Simulation summary

the reaction CHC(CF3)O* + O* → CC(CF3)O* + OH* on Ru(0001) by harmonic transition-state theory on r2SCAN+rVV10//rev-vdW-DF2 (remark: the same calculation in rev-vdW-DF2 missed its lab check on barriers) => log₁₀(k1/s⁻¹), forward step, per site with θ = 1 for each adsorbed reactant, T = 200 °C -3.6, log₁₀(k1/s⁻¹), forward step, per site with θ = 1 for each adsorbed reactant, T = 300 °C -0.6, log₁₀(k1/s⁻¹), forward step, per site with θ = 1 for each adsorbed reactant, T = 400 °C 1.5, log₁₀(k_−1/s⁻¹), reverse step, per site with θ = 1 for each reacting adsorbate, T = 300 °C 4.2
conversion of adsorbed CHCHC(C)O and adsorbed oxygen into adsorbed CCHC(C)O and adsorbed OH on Mo(321) by harmonic transition-state theory on rev-vdW-DF2 (remark: this method missed its lab check on barriers) => log₁₀(k1/s⁻¹), forward step, per site with θ = 1 for each adsorbed reactant, T = 200 °C 0.8, log₁₀(k1/s⁻¹), forward step, per site with θ = 1 for each adsorbed reactant, T = 300 °C 3.0, log₁₀(k1/s⁻¹), forward step, per site with θ = 1 for each adsorbed reactant, T = 400 °C 4.5, log₁₀(k_−1/s⁻¹), reverse step, per site with θ = 1 for each reacting adsorbate, T = 300 °C 6.6